{"formula": "adsorbate-free Cu (100) facet", "case": "Cl atom (in Cl2HSi; bonded to Si) of reacted SiHCl3 (split into Cl2HSi (on Cu) and Cl (on Cu)), adsorption density 0.99 nm⁻²", "xc": "r2SCAN+rVV10", "remark": "other products may be lower", "bonded Cl–Si distance [angstrom]": 2.07, "z coordinate relative to the highest non-hydrogen atom of the slab without adsorbate [angstrom]": 3.4}
{"formula": "bare β-Si3N4 (0001) surface", "case": "Cl atom (in Cl2Si; bonded to Si, and to Si of the surface) of the adsorbed product of the step SiCl3* → SiCl2* + Cl* (earlier: Si2Cl6 dissociates at its bond to SiCl3; SiCl3 = trichlorosilyl), adsorption density 0.67 nm⁻²", "xc": "r2SCAN+rVV10", "remark": "the surface is metastable, as it has a lower form; the product may have lower forms", "bonded Cl–Si distance [angstrom]": 2.31, "distance from adsorbate Cl to the bonded surface Si atom [angstrom]": 2.17, "z coordinate relative to the highest non-hydrogen atom of the slab without adsorbate [angstrom]": 1.5}